{"compound": "InO", "space_group": "#139", "system": "In-site vacancy (VIn), in the growth regime where the defect forms most readily", "method": "r²SCAN with HSE06 band edges", "remark": "further charges may be stable", "formation energy with Fermi level in mid gap [eV]": 5.02}